As measured, TiO2 (anatase, I41/amd) has an electron mass of 1 m_e (single crystal). Within LDA, TiO2-II (space group Pbcn) (remark: doubtful) is found to have an electron effective mass of 1.88 mₑ.